Computed values

[PBEsol] MgNi2P2 (space group I4/mmm): N(E) within ~0.2 eV of E_F = 0.414 states/eV per atom, isotropic shear modulus μ (Hill approximation) = 44.27 GPa, modulus of elasticity (Hill average) = 120.7 GPa, single-crystal elastic constant C11 = 226.8 GPa, single-crystal elastic constant C12 = 77.14 GPa, single-crystal elastic constant C13 = 116.6 GPa